compound; symmetry; system; method; remark; result
reaction Ti(CH2)(CH3)Cp2* → Ti(CH3)Cp2* + CH2* on Si-terminated TiSi(210) (axes b < c < a); -; -; rev-vdW-DF2; -; "Ti-C distance in the transition state (breaking bond) 3.82 Å; magnitude of the transition state's imaginary frequency (rigid slab) 199 cm-1; net Bader charge on the adsorbate in the transition state -0.75 e; zero-point correction to the forward barrier -0.08 eV"
bare bixbyite Y2O3(111); -; "O atom (in CHO2; bonded to C, and to Y of the surface) of reacted HCOOH (split into CHO2 (on Y) and H (on O)), coverage 0.52 per nm²"; r2SCAN ΔSCF on r2SCAN+rVV10 geometries; "not checked against measurements; other products may be lower"; initial-state part of the O 1s shift (relative to O bonded to C in gaseous HCOOH) 0.03 eV
HfZrO4; Pc; Ga on Hf's site next to N on O's site, an ordered alloy, in its lowest form at each charge; DFT-HSE06; not checked against measurements; "relaxation volume (charge +2, Fermi level at the valence band top) 3.5 Å³; relaxation volume (charge +2, Fermi level at the conduction band bottom) 7.0 Å³; slope of the formation energy with tensile biaxial strain in the (001) plane (charge +2, Fermi level at the valence band top) -21 meV/%; slope of the formation energy with tensile strain under uniaxial stress along [100] (charge +2, Fermi level at the valence band top) -69 meV/%"
H-covered (110) surface of diamond; -; reaction Cl(g) + H* → HCl(g) (abstraction by a radical) at a surface C atom, 1.07 nm² slab cell; HSE06-D3(BJ)//r2SCAN+rVV10; "r2SCAN+rVV10 missed its lab check on barriers; its electronic state is in doubt; no saddle was found; the surface has already gained unpaired spins"; activation barrier (from the adsorbed state) 0.53 eV
4H-silicon carbide; -; interstitial nitrogen neighboring a titanium dopant on a silicon site, 4H polytype, charge +2, spin 1/2, on the quasi-cubic site of Si, about Cs symmetry, nucleus: C with 3 Si at 1.85 to 1.87 Å and 1 Ti at 1.96 Å, 2.71 Å from the atom with the most spin, mean of 2 alike; DD-PBE0 on HSE06 geometries; -; "isotropic ¹³C hyperfine coupling a 10.6 MHz; axial ¹³C hyperfine coupling b (A∥ = a + 2b) 3.84 MHz; net spin on the atom (in its Voronoi cell) 0.031 electrons"
orthorhombic antimony sulfide; -; manganese dopant on an antimony site, Wyckoff position 4c, coordinated by 5 S at an average distance of 2.70 Å; r2SCAN+rVV10; this charge state isn't settled; "distance from the Mn atom to its nearest neighbour, S (charge -3) 2.45 Å; displacement of the Mn atom from the lattice site (charge -3) 0.18 Å"
h-BN; P63/mmc; C on B's site next to a vacancy of B, at the measured lattice, charge 0, spin 1, about Cs symmetry, nucleus: B with 3 N at 1.40 to 1.45 Å, 1.4 Å from the atom with the most spin; r2SCAN on HSE06 geometries; not fully relaxed; "quadrupole coupling eQVzz/h of ¹¹B 3.54 MHz; net spin on the atom (in its Voronoi cell) 0.002 electrons"
gaseous SnCl3(NHMe); -; name: trichloro(methylamido)tin; CCSD(T)//ωB97X-D3(BJ); not checked against measurements; "vertical ionization energy 9.80 eV; vertical electron affinity 0.55 eV; adiabatic electron affinity 1.94 eV; anion vertical detachment energy 3.42 eV"
Ta₅N₆; P6₃/mcm, #193; interstitial fluorine, P_HF = P_H₂ = 1 bar, solid solution only, compounds not considered; RPBE on rescaled r2SCAN geometries; "not checked against measurements; the real crystal is probably full of vacancies, unlike this ideal one"; "log10 of the solubility in F atoms per host atom (100 °C) -46.3; log10 of the solubility in F atoms per host atom (400 °C) -27.9; log10 of the solubility in F atoms per host atom (800 °C) -19.3"
amorphous solid Ti₃₆Si₅₄N₁₀; -; generated by melt quenching; DFT-PBEsol; a learned potential made the glass; "typical distance from N to the nearest N 2.79 Å; typical distance from N to the nearest Ti 1.99 Å; typical distance from N to the nearest Si 2.38 Å; typical distance from Ti to the nearest Ti 2.90 Å; typical distance from Ti to the nearest Si 2.53 Å; typical distance from Si to the nearest Si 2.43 Å"
clean Cu(100) surface; -; "Si atom (in H8NSi3; bonded to 2 H and N, and to 4 Cu of the surface) of reacted trisilylamine (split into H8NSi3 (on Cu) and H (on Cu)), adsorbed at an areal density of 0.99/nm²"; r2SCAN ΔSCF on r2SCAN+rVV10 geometries; "not checked against measurements; other products may be lower"; "core-level Si 2p3/2 binding-energy shift (relative to Si bonded to 3 H and N in gaseous SiH3(NSi2H6), after adding the adsorbate-free surface's work function) -2.17 eV; initial-state part of the Si 2p3/2 shift (relative to Si bonded to 3 H and N in gaseous SiH3(NSi2H6), after adding the adsorbate-free surface's work function) 1.06 eV; final-state (screening) part of the Si 2p3/2 shift (relative to Si bonded to 3 H and N in gaseous SiH3(NSi2H6), after adding the adsorbate-free surface's work function) -3.23 eV"
Br-covered Si(001)-2×1; -; neutral N atom on Si's site, 2.36 nm² cell; r2SCAN+rVV10; -; "mean length of the N atom's bonds to the host (in the ninth atomic layer) 1.84 Å; mean length of the N atom's bonds to the host (in the top atomic layer, without that site's Br) 1.81 Å"
amorphous InGaO_x (In/Ga = 1/1); -; O atom (bonded to 3 In at 2.10 to 2.14 Å), no defects, quench #7; r2SCAN with semicore states; "such values missed their lab check; a learned potential made the glass"; quadrupole coupling C_Q of ¹⁷O 5.26 MHz
ZrSSe on ZrSe₂ with the S plane at the interface (S-Zr-Se upward), AbC CbA stacking; -; site order bottom to top, uppercase = anion, coherently strained layers; rev-vdW-DF2; "not checked against measurements; sensitive to the choice of valence shells"; "energy relative to AbC AcB stacking 62.41 meV per unit cell; interlayer spacing between the facing atomic planes 3.506 Å"
interstitial O near the interface of amorphous HfO2 on amorphous In2O3; -; 2.5 Å into the amorphous HfO2 from interface 1, bonded to 2 Hf + 1 O at charge +2, bonded to 3 Hf at charge -2; DFT-HSE06; "one site in one model; the defect moves or rebonds away from this site; its depth differs with its charge"; "net spin moment (charge state -2) 0.00 μB; length of the O atom's shortest bond, to Hf (charge state -2) 2.068 Å; intrinsic atomic orbital (IAO) charge of the O atom (charge state -2) -0.79 e"
H₂O(ads) → OH(ads) + H(ads) on Ir(111) with 1.9 nm⁻² of preadsorbed hexafluoroacetylacetonate; -; 1.61 nm² cell, hfac: hexafluoroacetylacetonate; harmonic transition-state theory on RPBE//rev-vdW-DF2; "the layer rearranges into a higher form than its reference, and a lower one may exist; the reactant is unbound in this method, so this means little"; "log10 of the forward rate constant in s⁻¹ (200 °C) 3.7; log10 of the forward rate constant in s⁻¹ (300 °C) 5.3; log10 of the forward rate constant in s⁻¹ (400 °C) 6.5"
hydrogen-terminated silicon (111) with one hydrogen atom on every surface atom; -; "band of the antisymmetric Hf-N stretch of N bonded to two C and Hf (mixed with the rock of CH3 bonded to C; one mode per cell) at the reacting site after the step Si-H* + Hf(NEtMe)4 → Si-Hf(NEtMe)3* + HNEtMe, lateral cell size 1.2 nm²"; DFT-PBEsol; the product may have lower forms; mean length of the stretching bonds 2.007 Å
reaction Mo(Cp)* → Mo(cyclo[CCHCHCHCH])* + H* on Si-terminated Mo5Si3(110); -; -; r2SCAN+rVV10//rev-vdW-DF2; this method puts whole depositions too far uphill; reaction energy (each species adsorbed separately) 0.58 eV
monoclinic gallium(III) oxide; -; titanium dopant on a gallium site neighboring a lithium dopant on a gallium site, most stable geometry for each charge state; DD-r2SCAN; not checked against measurements; "transition level above valence band (+1/0) 1.76 eV; pressure coefficient of the transition level's height above the valence band (+1/0) -12 meV/GPa; pressure coefficient of the transition level's depth below the conduction band (+1/0) 56 meV/GPa"
Mg3CdTe4; P-43m; Zr on Mg's site, an ordered alloy; DD-RSH-CAM; -; emission width at 300 K (electron capture at charge +2) 0.29 eV
Si0.5Ge0.5(100)-(2×1), with one F on each dimer atom; -; etch step (*GeF)(*Si)2SiF + HF(g) → (*Si)2SiF2 + *GeHF (HF breaking the Si-Ge dimer bond), at the Si that starts bonded to F at 1.60, Si at 2.35, Si at 2.36 and Ge at 2.47 Å, whose 2.47 Å bond breaks, 1.22 nm² cell; transition-state theory on HSE06-D3(BJ)//r2SCAN+rVV10; "r2SCAN+rVV10 missed its lab check on barriers; one random arrangement of the alloy"; "log10 of the rate constant of crossing the barrier in s⁻¹ (from the adsorbed state, 25 °C) -11.1; log10 of the rate constant of crossing the barrier in s⁻¹ (from the adsorbed state, 250 °C) -0.9; log10 of the rate constant of crossing the barrier in s⁻¹ (from the adsorbed state, 600 °C) 4.6"
a-InGaZnO₄ functionalized with OH at 6.9 groups/nm²; -; "surface Ga atom (bonded to 3 O, and to N of the adsorbate; 1.1 Å below the adsorbate-free surface's top heavy atom) beside intact adsorbed SiH2(NHtBu)2, adsorbed at an areal density of 0.43/nm²"; HSE06 ΔSCF on r2SCAN+rVV10 geometries; "its lab check passed, but had no case like this; one small patch, and a learned potential made the glass; the surface is metastable, as it has a lower form; a bond of the surface opens"; core-level Ga 2p3/2 binding-energy shift (relative to the substrate's own line) 0.55 eV
gaseous Ir(CO)(CNMe); -; name: carbonyl(methyl isocyanide)iridium; G0W0@ωB97X-D3(BJ)//ωB97X-D3(BJ); not checked against measurements; "binding energy of occupied level 1 (counted from the highest, with levels of like energy grouped) 7.1 eV; binding energy of occupied level 2 (counted from the highest, with levels of like energy grouped) 7.6 eV; binding energy of occupied level 3 (counted from the highest, with levels of like energy grouped) 7.9 eV; binding energy of occupied level 4 (counted from the highest, with levels of like energy grouped) 8.0 eV; binding energy of occupied level 5 (counted from the highest, with levels of like energy grouped) 8.2 eV; binding energy of occupied level 6 (counted from the highest, with levels of like energy grouped) 8.7 eV"
Ga at the Cu(111)/β-Si₃N₄(0001) coincidence interface; -; solute at its lowest-energy site, one per 0.50 nm², with Si₃N₄ strained -0.3% and -0.3% to fit a 9:1 surface-cell match at 0° rotation; DFT-r2SCAN; an idealized interface, with no sites tried inside the Si3N4; "shortest Ga-Cu distance from the solute 2.50 Å; Bader charge of the Ga solute 0.27 e; Voronoi volume of the Ga solute 13.3 Å³"
reaction AlH(CH3)2* → Al(CH3)2* + H* on Al-terminated γ-TiAl(110) precovered with 3.7 CH3CH(CH3)O per nm²; -; simulation cell of 1.37 nm² in the surface plane; r2SCAN+rVV10//rev-vdW-DF2; "the same calculation in rev-vdW-DF2 missed its lab check on clean surfaces' barriers; the layer rearranges into a higher form than its reference, and a lower one may exist; the search may have missed a lower arrangement of the layer; the barrier may be far too high, as the top wasn't joined to the reactant; no saddle, as the path falls straight to the products; the slab's lower magnetic state isn't used; further bonds break past the saddle"; energy of the proposed path's top above the separately adsorbed products 1.53 eV
gallium nitride; -; gallium vacancy defect neighboring an aluminum dopant on a gallium site, charge -3, C1 symmetry, local vibrational mode: the highest of 5 found about its light atoms, mainly a stretch of N-Al; DFT-r2SCAN; -; isotope shift of the harmonic wavenumber (¹⁵N in place of ¹⁴N at an N 1.79 Å from the defect's Al) -21.0 cm-1
the gas-phase protolysis SiBr3Cl + HCl → SiBr2Cl2 + HBr; -; -; ωB97X-D3(BJ); -; "reaction entropy at 298 K and 1 bar 4.7 J/(mol K); zero-point contribution to the reaction enthalpy -0.4 kJ/mol"
the transition state of the gas-phase ligand exchange W(CH3)6 + BH3 → WH(CH3)5 + BH2CH3; -; singlet path; ωB97X-V; -; "W-C distance (breaking bond) 2.16 Å; W-C Mayer bond order (breaking bond) 0.99; B-H distance (breaking bond) 1.20 Å; B-H Mayer bond order (breaking bond) 0.89; W-H distance (forming bond) 2.76 Å; W-H Mayer bond order (forming bond) 0.09"
interstitial H near the HfO₂/In-terminated InP(001) interface; -; 0.5 Å into the amorphous HfO2 from interface 2, the lower cation-terminated (001) face of InP against HfO2, bonded to 1 H at charge +1, bonded to 1 Hf + 1 In at charge -1; DFT-HSE06; "one site in one model; one charge is only metastable; the defect moves or rebonds away from this site; a charge may be bound only by the small cell; this method missed its lab check; includes rebonding"; mass-weighted displacement ΔQ between the charge states (0/-1) 14.4 amu^½ Å
interstitial O near the a-ZrO₂/a-SiO₂ interface; -; 0.4 Å from interface 1 on the a-ZrO₂ side, q = +2: 1 O + 1 Zr neighbours, q = -2: 1 Si + 1 Zr neighbours; HISS; "one site in one model; includes a wider rearrangement of the stack; not converged with the cell's size; the same calculation in HSE06 missed its lab check"; "effective correlation energy U (charge +1) 0.74 eV; effective correlation energy U (charge 0) 0.38 eV; effective correlation energy U (charge -1) -0.48 eV"
outward diffusion of O at the Si/Ti-terminated C54-TiSi2(131) surface; -; axes a < b < c, 1.4 O atoms/nm², from its most stable site up to 2.15 Å deep to that on the surface; r2SCAN+rVV10 + harmonic transition-state theory on rescaled rev-vdW-DF2 geometries and vibrations; "not checked against measurements; run without spin, though it may be magnetic"; "log10 of the rate constant in s⁻¹ (200 °C) 11.5; log10 of the rate constant in s⁻¹ (300 °C) 11.8; log10 of the rate constant in s⁻¹ (400 °C) 11.9"
gallium arsenide; -; gallium vacancy defect neighboring a nitrogen dopant on an arsenic site, most stable geometry for each charge state; DFT-r2SCAN; -; "lowest principal value of the elastic dipole (positive if it expands the crystal) (charge -2, Fermi level at the valence band top) -21.0 eV; middle principal value of the elastic dipole (positive if it expands the crystal) (charge -2, Fermi level at the valence band top) -15.5 eV; highest principal value of the elastic dipole (positive if it expands the crystal) (charge -2, Fermi level at the valence band top) -6.8 eV"